SrPd₄O₈ (R3̄m), on the lattice of SrNi4O8
functional: WC
remark: doubtful: a missing or small moment may come from starting with too little spin, or none
computed electronic band gap: 0.00 eV

BaPb₂Te₃ (P3̄m1), +1% biaxial strain in the (0001) plane
functional: evGW0@PBEsol
computed electronic band gap: 1.72 eV

C₃NH₅Br, 2D form
functional: rVV10
computed electronic band gap: 3.90 eV

HfMo3N4 (C2/m), -1% uniaxial strain along [001]
functional: r2SCAN
computed electronic band gap: 0.00 eV

Ir₃Ge₄ (R3̄m)
functional: r2SCAN
computed electronic band gap: 0.00 eV

InGa₂TeSe₂, 2D form, +3% uniaxial strain in its plane, at right angles to a shortest lattice vector
functional: HSE06@PBE
computed electronic band gap: 1.68 eV

SiO₂ (silica) (P3̄m1)
functional: N12-SX
computed electronic band gap: 8.91 eV
measured: SiO2 (phase not stated): band gap 9.0 eV (300 K)

V4C3 (R-3m)
functional: r2SCAN+SOC
computed electronic band gap: 0.00 eV